Computed values

Task: estimate the rev-vdW-DF2 result for Cs2AgPbBr3Cl3 (Fmm2) (remark: doubtful: it includes the strain energy of another functional's geometry).
Answer: energy of mixing ΔE_mix (reference states: Cs2AgPbCl6 and Cs2AgPbBr6, both in space group I4/m) 4.482 meV per atom